First-principles data

Compound & Space group & Functional & Rigidity modulus [GPa] & Modulus of elasticity [GPa] \\
\hline
tetragonal SnS$_{2}$ & I$\bar{4}$2d & DFT (r2SCAN) & 8 & 21 \\